First-principles data

## Na3P3O6N3H3·H2O in C2
r²SCAN results
remark: signs depend on the cell's orientation
d34 coefficient: 4.5 pC/N
d36 coefficient: 1.0 pC/N